{"compound": "Hf2SnS4Te2", "space_group": "Cm", "method": "r2SCAN", "density of states within about 0.4 eV of the Fermi level [states/eV per atom]": 0.188}
{"compound": "VWIr2", "space_group": "Cmmm", "method": "PBEsol", "volume [Å³/atom]": 14}